Calculated properties

| formula | space group | system | method | total magnetic moment per atom [μB/atom] | observed |
|---|---|---|---|---|---|
| orthorhombic Li-Eu-In compound Li5EuIn | #62 | - | PBE+U | 0.0 | - |
| K3Fe2CoF9 | P4/mmm | - | PBE+U | 0.3 | - |
| MnCoNi6 | C2/m | -1% biaxial strain in the (001) plane | PBEsol | 1.1 | - |
| monoclinic F2LiMnO | #15 | - | r2SCAN | 0.8 | - |
| bcc Fe | #229 | - | PBEsol | 2.1 | saturation moment per atom = 2.216 μB (extrapolated to 0 K) |
| rhombohedral nickel titanium chloride NiTiCl6 | #146 | ε_biax = +3% in the (0001) plane | revPBE | 0.2 | - |
| WVS2Se2 | P-6m2 | -2% uniaxial strain along [1-100] | LDA | 0.0 | - |
| orthorhombic iron nickel germanide FeNiGe2 | #26 | - | rSCAN | 0.4 | - |
| hexagonal titanium niobium nitride TiNbN2 | #187 | - | optB88-vdW | 0.2 | - |
| cubic GeNi4O8Sn | #216 | - | r2SCAN | 0.0 | - |
| double perovskite Ba2NiMoO6 | Fm-3m | at 4.5 GPa | PBE | 0.2 | - |
| Mn3SeO6 | R3 | on the lattice of Mn3TeO6 | PBE | 0.7 | - |
| monoclinic potassium iron cobalt selenide K2FeCoSe4 | #5 | ε_biax = +1.2% in the (001) plane | PBEsol | 0.1 | - |
| tetragonal Fe-Co-Ni compound Fe2Co3Ni3 | #99 | - | LAK | 1.7 | - |
| monoclinic lithium nickel gallium oxide Li2Ni3GaO6 | #5 | - | PBE+U | 0.4 | - |
| rhombohedral manganese iron telluride Mn2FeTe3 | #155 | ε_biax = -0.75% in the (0001) plane | PBEsol | 1.6 | - |
| tetragonal calcium iron niobium oxide Ca2FeNbO6 | #123 | - | WC | 0.4 | - |
| CaF2-type CrO2 | - | - | HSEsol | 0.7 | CrO2 (P42/mnm): saturation moment per atom = 0.677 μB (0 K) |
| orthorhombic Fe-Pt-Pd-Ni compound Fe3PtPd4Ni4 | #25 | shear strain of +2.25% between the [100] and [010] directions | PBE | 1.1 | - |
| hexagonal As2Cl2FeNb | #187 | ε_biax = +2% in the (0001) plane | vdW-DF-cx | 0.1 | - |
| cubic lead chromium oxide PbCrO3 | #221 | constrained to the PbVO3 lattice | r2SCAN | 0.4 | - |
| CoSb2Te4 | - | two-dimensional crystal, in-plane strain: -0.75%, biaxial | PBE | 0.2 | - |
| orthorhombic Ni-In-Al compound Ni10In2Al3 | #58 | - | PBE | 0.0 | - |
| cubic CsF3Mn | - | - | r2SCAN | 0.0 | - |
| orthorhombic Mn-Fe-Co-Ni compound MnFe2Co2Ni7 | #47 | - | PBE | 1.3 | - |
| ErAs | Fm-3m | - | r2SCAN+D3(BJ) | 1.4 | - |
| cubic titanium niobium bromide TiNbBr6 | #225 | at p = 1 GPa | LDA | 0.0 | - |
| Cu5Co3 | P-6m2 | - | PBE | 0.6 | - |
| FeCoPdCu | Pmmm | +1.5% biaxial strain in the (001) plane | PBEsol | 1.2 | - |
| Hf2ZrVSe8 | P-3m1 | +2% biaxial strain in the (0001) plane | LDA | 0.1 | - |
| cubic Ce-Sn compound Ce3Sn | #221 | - | r2SCAN | 0.8 | - |
| orthorhombic Mn-Fe-Co-Ni compound MnFe2Co4Ni5 | #25 | ε_biax = -0.8% in the (001) plane | PBE | 1.5 | - |